Simulation summary

## Sc5Si3 (P63/mcm), substitutional Ge on the Sc site (GeSc) (8-fold site), 1/20 substitution
MS-B86bl results
density of states within about 0.4 eV of the Fermi level: 0.603 states/eV per atom